Sc₂SeS₂ [Immm], T = 300 K by r²SCAN -> phonon frequency below which 50% of the heat is carried 67 cm⁻¹, phonon frequency below which 90% of the heat is carried 180 cm⁻¹
CuMnAsO₆ [P-31c] by r2SCAN+U -> magnetic moment 0.11 Bohr magnetons per atom